| crystal | space group | system | method | remark | result |
|---|---|---|---|---|---|
| interstitial N at the coincidence interface of C54 TiSi2(001) with bcc Ta(110) | - | one solute atom per 1.18 nm², matched at 6:15 surface cells, rotated by 10.7°, Ta strained by 1.6% and 0.2%, with a the shortest axis and c the longest | PBEsol | not checked against measurements; an idealized interface, with no sites tried inside the Ta | segregation energy from an interstitial site in bulk TiSi2 (negative if bound) (most stable site) -3.26 eV |
| amorphous indium gallium zinc oxide with an atomic ratio of In:Ga:Zn = 1:4:1 | - | O atom (bonded to 1 In and 2 Ga; 3.68 Å from the defect) at interstitial H (charge -1; as a hydroxyl; nearest metals Ga at 2.4 Å, Ga at 2.5 Å, In at 2.6 Å, Ga at 2.7 Å and In at 2.9 Å) | HSE06 on r2SCAN geometries | such values missed their lab check; a learned potential made the glass; metals trap two of the electrons, and in HSE06 such forms are almost never as stable as charge +1; includes a lasting rearrangement of the glass | quadrupole coupling C_Q of ¹⁷O 5.56 MHz |
| AlN | - | Cl_{N} center, defect charge +2, concentration 1e20 cm⁻³, carrier-phonon scattering not included | r2SCAN + T-matrix and Boltzmann transport | this method missed its lab check on dopants that give free carriers; the defect's scattering is probably a little low | lattice thermal conductivity at 300 K (perpendicular to c) 174 W/(m K); lattice thermal conductivity at 300 K (along c) 163 W/(m K) |
| Pt | Fm-3m, #225 | atomic S_ads on the (111) face, unreconstructed stepped (332) slab, type-B close-packed step edge with a triangular microfacet, terraces 12.8 Å across, 8.3 Å of step per S atom | PBEsol | not checked against measurements | binding energy to the step (from its best terrace site to its best step site, positive if it gathers at steps) 0.18 eV; change in the step energy per length (on moving the S from the terrace to the step) -22 meV/Å; log10 of the ratio of its best step site's occupancy to its best terrace site's (dilute Boltzmann estimate at 25 °C) 3.0; log10 of the ratio of its best step site's occupancy to its best terrace site's (dilute Boltzmann estimate at 200 °C) 1.9; log10 of the ratio of its best step site's occupancy to its best terrace site's (dilute Boltzmann estimate at 400 °C) 1.3 |
| the reaction CCHCHCHCCHC* → CCHCHCHC* + CHC* on Ni(111) | - | - | RPBE//rev-vdW-DF2 | - | activation barrier from the adsorbed reactant 0.64 eV |
| Ta-site Al in amorphous Ru50Ta50 | - | mean of the per-site values | r2SCAN | not checked against measurements; a learned potential made the glass; only 1 site gave a value; sites were chosen for an easy hop of the host's atom | binding energy to a neighbouring Ta vacancy (positive if they attract) 0.05 eV |
| β-Si3N4(0001) with 6.0 NH2 and 6.0 NH per nm² | - | reaction N-H* + SiH2(NHtBu)2 → N-SiH(NHtBu)2* + H2 (first ligand exchange), 1.50 nm² cell | HSE06-D3(BJ)//r2SCAN+rVV10 | - | calculated gap of the thin slab with its surface states (before the step) 4.14 eV; highest occupied level of the slab (before the step, relative to vacuum) -4.87 eV; lowest unoccupied level of the slab (before the step, relative to vacuum) -0.73 eV; calculated gap of the thin slab with its surface states (at the transition state) 4.29 eV; calculated gap of the thin slab with its surface states (after the step, with any gaseous product gone) 4.19 eV; highest occupied level of the slab (after the step, with any gaseous product gone, relative to vacuum) -5.07 eV |
| amorphous InGaZnO4 | - | O atom (bonded to 1 Ga and 2 Zn; 2.50 Å from the defect) at an O vacancy holding two H (charge 0; as two H on metals; the missing O was bonded to 3 In and 1 Zn; nearest metals In at 1.8 Å, Zn at 2.0 Å, In at 2.2 Å, In at 2.6 Å and Ga at 3.5 Å) | r2SCAN | such values missed their lab check; a learned potential made the glass; includes a lasting rearrangement of the glass | quadrupole coupling C_Q of ¹⁷O 4.30 MHz; field-gradient asymmetry η 0.52 |